[r²SCAN] Zr3Sn2 (P4/mbm): C_abs/V of a small sphere in water (400–700 nm) = 15 μm²/μm³, C_abs/V of a small sphere in water (700–1350 nm) = 6.2 μm²/μm³
[r²SCAN] YNbGa (P4/nmm): C_abs/V of a small sphere in water (400–700 nm) = 16 μm²/μm³, C_abs/V of a small sphere in water (700–1350 nm) = 4.7 μm²/μm³
[r²SCAN] La2Ni4PdP3 (P-4m2): C_abs/V of a small sphere in water (400–700 nm) = 17 μm²/μm³, C_abs/V of a small sphere in water (700–1350 nm) = 5.8 μm²/μm³
[r²SCAN] Ta4NiP (P4/mcc): C_abs/V of a small sphere in water (400–700 nm) = 10 μm²/μm³, C_abs/V of a small sphere in water (700–1350 nm) = 3.5 μm²/μm³
[r²SCAN] Mg4NiZn (I4/mcm): C_abs/V of a small sphere in water (400–700 nm) = 13 μm²/μm³, C_abs/V of a small sphere in water (700–1350 nm) = 2.7 μm²/μm³
[r²SCAN] AgInGa2 (C2/m): C_abs/V of a small sphere in water (400–700 nm) = 6.8 μm²/μm³, C_abs/V of a small sphere in water (700–1350 nm) = 2.2 μm²/μm³
[r²SCAN] Y2MnAuC (P4/mmm): C_abs/V of a small sphere in water (400–700 nm) = 20 μm²/μm³, C_abs/V of a small sphere in water (700–1350 nm) = 8.4 μm²/μm³
[r²SCAN] IrPtGe (F-43m): C_abs/V of a small sphere in water (400–700 nm) = 21 μm²/μm³, C_abs/V of a small sphere in water (700–1350 nm) = 5.8 μm²/μm³
[r²SCAN] LaPdGe2 (Cmcm): C_abs/V of a small sphere in water (400–700 nm) = 18 μm²/μm³, C_abs/V of a small sphere in water (700–1350 nm) = 6.4 μm²/μm³
[r²SCAN] Y3AgAl8 (R3m): C_abs/V of a small sphere in water (400–700 nm) = 12 μm²/μm³, C_abs/V of a small sphere in water (700–1350 nm) = 4.6 μm²/μm³
[r²SCAN] FePd3 (R-3m): C_abs/V of a small sphere in water (400–700 nm) = 15 μm²/μm³, C_abs/V of a small sphere in water (700–1350 nm) = 3.7 μm²/μm³
[r2SCAN+rVV10] BaSbBr (P21/m): C_abs/V of a small sphere in water (400–700 nm) = 22 μm²/μm³, C_abs/V of a small sphere in water (700–1350 nm) = 4.1 μm²/μm³
[r²SCAN] CaNiIn (Pnma): C_abs/V of a small sphere in water (400–700 nm) = 23 μm²/μm³, C_abs/V of a small sphere in water (700–1350 nm) = 6.1 μm²/μm³
[r²SCAN] Ag2Zn4Ga5 (C2/m): C_abs/V of a small sphere in water (400–700 nm) = 6.4 μm²/μm³, C_abs/V of a small sphere in water (700–1350 nm) = 1.7 μm²/μm³
[r²SCAN] SrEuAg2S2F2 (P4mm): C_abs/V of a small sphere in water (400–700 nm) = 2.5 μm²/μm³, C_abs/V of a small sphere in water (700–1350 nm) = 1.8 μm²/μm³
[r²SCAN] Sc3Cu4Sn2 (P-62m): C_abs/V of a small sphere in water (400–700 nm) = 17 μm²/μm³, C_abs/V of a small sphere in water (700–1350 nm) = 6.3 μm²/μm³
[r2SCAN+rVV10] La3Pt3Bi4 (I-43d): C_abs/V of a small sphere in water (400–700 nm) = 12 μm²/μm³, C_abs/V of a small sphere in water (700–1350 nm) = 7.0 μm²/μm³
[r2SCAN+rVV10] FrPd2Sb (Pmmn): C_abs/V of a small sphere in water (400–700 nm) = 24 μm²/μm³, C_abs/V of a small sphere in water (700–1350 nm) = 8.2 μm²/μm³
[r²SCAN] Zr2Mo3Ir (P63/mmc): C_abs/V of a small sphere in water (400–700 nm) = 10 μm²/μm³, C_abs/V of a small sphere in water (700–1350 nm) = 3.5 μm²/μm³
[r²SCAN] MoCoNi2 (I-4m2): C_abs/V of a small sphere in water (400–700 nm) = 6.5 μm²/μm³, C_abs/V of a small sphere in water (700–1350 nm) = 2.7 μm²/μm³
[r²SCAN] ZrCuAgZn (F-43m): C_abs/V of a small sphere in water (400–700 nm) = 19 μm²/μm³, C_abs/V of a small sphere in water (700–1350 nm) = 6.4 μm²/μm³
[r²SCAN] Sr3Pd2Ag3 (Cmcm): C_abs/V of a small sphere in water (400–700 nm) = 30 μm²/μm³, C_abs/V of a small sphere in water (700–1350 nm) = 8.1 μm²/μm³
[r²SCAN] HfNi2Ir (P4/mmm): C_abs/V of a small sphere in water (400–700 nm) = 7.2 μm²/μm³, C_abs/V of a small sphere in water (700–1350 nm) = 3.6 μm²/μm³
[r²SCAN] Y4Cu2AgAl (R-3m): C_abs/V of a small sphere in water (400–700 nm) = 21 μm²/μm³, C_abs/V of a small sphere in water (700–1350 nm) = 8.8 μm²/μm³